Computed values

HSE06 with spin–orbit coupling predicts that Ru2NbAl in Fm-3m has an intrinsic Seebeck coefficient at 300 K with DOS scattering of -241 μV/K, an intrinsic Seebeck coefficient at 600 K with DOS scattering of -139 μV/K and an intrinsic Seebeck coefficient at 900 K with DOS scattering of -102 μV/K.
r2SCAN with spin–orbit coupling predicts that Cu1 O6 Y3 in P1̄, No. 2 (remark: The undoped crystal's own electrons and holes change the coefficient by 10 μV/K or more up to 10¹⁸ per cm³ at 900 K, and the second set's often at heavier doping and lower temperature too. Those values hang on the gap, and on giving electrons and holes the same relaxation time. r2SCAN usually makes a gap too narrow. HSE06 gives these bands a gap of 2.26 eV) has an intrinsic Seebeck coefficient at 600 K with DOS scattering of -113 μV/K and an intrinsic Seebeck coefficient at 900 K with DOS scattering of -78 μV/K.
r2SCAN with spin–orbit coupling gives Ir1 S4 Sb1 in C2/m, No. 12 (remark: The undoped crystal's own electrons and holes change the coefficient by 10 μV/K or more up to 10¹⁸ per cm³ at 900 K, and the second set's often at heavier doping and lower temperature too. Those values hang on the gap, and on giving electrons and holes the same relaxation time. r2SCAN usually makes a gap too narrow. HSE06 gives these bands a gap of 1.78 eV) an intrinsic Seebeck coefficient at 600 K with DOS scattering of -786 μV/K and an intrinsic Seebeck coefficient at 900 K with DOS scattering of -400 μV/K.
r2SCAN with spin–orbit coupling gives ordered Cd₀.₅Zn₀.₅O in Pmn2₁, No. 31 (remark: The undoped crystal's own electrons and holes change the coefficient by 10 μV/K or more up to 10¹⁹ per cm³ at 600 K and up to 10²⁰ at 900 K, and the second set's often at heavier doping and lower temperature too. Those values, of which some even have their sign reversed, hang on the gap, and on giving electrons and holes the same relaxation time. r2SCAN usually makes a gap too narrow. HSE06 gives these bands a gap of 1.47 eV) an intrinsic Seebeck coefficient at 300 K with DOS scattering of -556 μV/K, an intrinsic Seebeck coefficient at 600 K with DOS scattering of -245 μV/K and an intrinsic Seebeck coefficient at 900 K with DOS scattering of -153 μV/K.